DFT results

Calculations on skutterudite LaRu4Sb12 with PBEsol yield an E_form of -0.38 eV/atom.
Calculations on a sheet of Mo2VS4Se2 with PET-OMat-S (machine-learned potential) yield an E_form of -0.83 eV/atom.
With PBEsol, we obtain for Zn3SiS [P3m1] an E_form of -0.07 eV/atom.
With PBE, we obtain for intermetallic Ag3Zn3Sn2 [Pmm2] an E_form of 0.05 eV/atom.